Calculated properties

## CuNb₂O₆ (space group C2/m)
TASK results
remark: not the ground state
max. atomic spin moment m_s: 0.709 μB

## TiCu₃ (space group Pm-3m)
hybrid DFT (HSE06) results
max. atomic spin moment m_s: 1.498 μB

## BaFe₂Sb₄O₁₄ (space group C2/c)
DFT-PBEsol results
max. atomic spin moment m_s: 3.729 μB

## PrRhNiSnSb (space group P4/nmm)
PBEsol+SOC results
max. atomic spin moment m_s: 1.931 μB
maximum absolute local orbital moment: 1.842 μB

## MgVS2 (space group C2/m)
hybrid DFT (HSE06) results
max. atomic spin moment m_s: 2.600 μB

## HfFe2 (space group Fd-3m), spins tetrahedral
hybrid DFT (HSE06) results
max. atomic spin moment m_s: 2.599 μB

## VTi2Pt2S10 (space group P-3m1), on the lattice of VSn2Pt2S10
SCAN+rVV10 results
max. atomic spin moment m_s: 1.361 μB

## RbCrSe₂ (space group R-3m)
DD-PBE0 results
max. atomic spin moment m_s: 3.082 μB